[DFT (r2SCAN)] amorphous Ga-Zn mixed oxide with a molar Ga-to-Zn ratio of 2:1, O atom (bonded to 2 Ga and 1 Zn; 3.64 Å from the defect) at an O vacancy holding two H (charge 0; as two H on metals; the missing O was bonded to 2 Ga and 1 Zn; nearest metals Ga at 1.7 Å, Zn at 1.8 Å, Ga at 2.1 Å, Ga at 3.0 Å and Ga at 3.3 Å) (remark: not checked against measurements; a learned potential made the glass; with the core hole its sign may differ): O 1s binding energy shift without final-state effects, relative to the O average in the defect-free film = 0.46 eV, O 1s binding energy shift in the initial-state approximation, relative to the same atom without the defect = 0.11 eV